Within r2SCAN, Sn₄Pd₁₅Mn [P4/mmm, no. 123] is found to have a states at the Fermi level per eV per atom of its element (Mn 3d) of 0.20, a states at the Fermi level per eV per atom of its element (Pd 4d) of 0.41, a states at the Fermi level per eV per atom of its element (Sn 5s) of 0.069 and a states at the Fermi level per eV per atom of its element (Sn 5p) of 0.17.
CaZrIr4 [F-43m] was studied in r2SCAN, where its states at the Fermi level per eV per atom of its element (Ca 3d) equals 0.068, its states at the Fermi level per eV per atom of its element (Zr 4d) equals 0.31 and its states at the Fermi level per eV per atom of its element (Ir 5d) equals 0.52.
Al₂InSc₃ [P4/mmm, no. 123] was studied in r2SCAN, where its states at the Fermi level per eV per atom of its element (Sc 3d) equals 0.73, its states at the Fermi level per eV per atom of its element (In 5s) equals 0.008, its states at the Fermi level per eV per atom of its element (In 5p) equals 0.21 and its states at the Fermi level per eV per atom of its element (Al 3p) equals 0.13.
CrTaP₄ [Cm, no. 8] was studied in r2SCAN, where its states at the Fermi level per eV per atom of its element (Ta 5d) equals 0.39, its states at the Fermi level per eV per atom of its element (Cr 3d) equals 0.61 and its states at the Fermi level per eV per atom of its element (P 3p) equals 0.099.
Within r2SCAN, Pt₃Ba₄ [I-43d, no. 220] is found to have a states at the Fermi level per eV per atom of its element (Ba 5d) of 0.53 and a states at the Fermi level per eV per atom of its element (Pt 5d) of 0.071.
Within r2SCAN, MoWV₂C₃ [Cm, no. 8] is found to have a states at the Fermi level per eV per atom of its element (V 3d) of 0.95, a states at the Fermi level per eV per atom of its element (W 5d) of 0.53, a states at the Fermi level per eV per atom of its element (Mo 4d) of 0.74 and a states at the Fermi level per eV per atom of its element (C 2p) of 0.079.
Within r2SCAN, In₂Rh₄NiMg [P4/mmm, no. 123] is found to have a states at the Fermi level per eV per atom of its element (Ni 3d) of 0.76, a states at the Fermi level per eV per atom of its element (Rh 4d) of 0.30, a states at the Fermi level per eV per atom of its element (In 5s) of 0.027 and a states at the Fermi level per eV per atom of its element (In 5p) of 0.11.
Within r2SCAN, ScAlGe2 [I4/mmm] is found to have a states at the Fermi level per eV per atom of its element (Sc 3d) of 0.39, a states at the Fermi level per eV per atom of its element (Al 3p) of 0.12, a states at the Fermi level per eV per atom of its element (Ge 4s) of 0.046 and a states at the Fermi level per eV per atom of its element (Ge 4p) of 0.22.